Calculated properties

## ruthenium interstitial in amorphous Si4O5N2, mean over the most stable site of each cell
r2SCAN meta-GGA results
remark: not checked against measurements; a learned potential made the glass
transition level above valence band (+2/+1): 0.38 eV
transition level above valence band (+1/0): 1.73 eV
transition level above valence band (0/-1): 2.85 eV

## interstitial Mo in a-SiN:H with 20 at.% H, mean over the most stable site of each cell
r2SCAN+rVV10 on r2SCAN geometries results
remark: not checked against measurements; the glass is a bond-switching model; the guest binds to a flaw of the glass in some cells
transition level above valence band (+3/+1): 0.67 eV